Calculated properties

## Si(111) whose top-layer Si atoms each carry one Cl, etch step (*Si)2SiCl2 + H(g) → (*Si)SiHCl2 + *Si• (H• breaking the Si-Si back bond; once the site has reacted with 1 Cl2), 1.15 nm² surface cell
HSE06-D3(BJ)//r2SCAN+rVV10 results
remark: this method missed its lab check on barriers; an adsorbed atom starts beneath the surface; includes the strain of a crowded layer; semilocal DFT tends to lower or remove radicals' barriers; the path was followed in a higher electronic state
forward activation barrier starting from the adsorbed reactant: 0.20 eV
apparent activation barrier relative to the separated reactants: 0.17 eV
effective activation energy E_a,eff (largest uphill climb from any state to a later one): 0.20 eV

## Si(OSiH3)3-OSiH3 cluster model of SiO2 at the first transition state of silicon–oxygen bond scission by H2PO4⁻ in water, 3 further explicit waters, etchant at 1 mol/L, associative path; at this point: Si-O forms
B3LYP-D4/C-PCM results
Si(central)–O(leaving) bond length: 1.691 Å
magnitude of the imaginary vibrational frequency: 101 1/cm
incipient Si–O bond length: 2.288 Å
forming bond–leaving group bond angle: 178 °

## Cl-terminated Ge(100)-(2×1) (one Cl per dimer atom), recoil ejection of GeCl from the surface, 50° off-normal (outward) kick at a random open azimuth on the entire GeCl unit, its Ge 2.03 Å under the highest atom and 3-fold Ge-Ge bonded to the surface, 1.28 nm² surface cell at 0 K
r2SCAN molecular dynamics results
remark: not checked against measurements
estimated outward translational kinetic energy of emitted GeCl far from the surface, given a recoil of 10.4 eV: 0.19 eV
estimated outward translational kinetic energy of emitted GeCl far from the surface, given a recoil of 10.97 eV: 0.38 eV

## the reaction Ir(cod)(Cp)* → Ir(Cp)* + cod* on Ir(211), cod: 1,5-cyclooctadiene
harmonic transition-state theory on rev-vdW-DF2 results
remark: this method missed its lab check on barriers; the barrier may be far too high, as the path may not begin at the reactant's lowest pose; only an estimate, as no saddle converged
log10 of the reverse reaction rate per site in s⁻¹ at unit coverages and 300 °C: -40.9
log10 of the reactive sticking probability at 300 °C: -9.5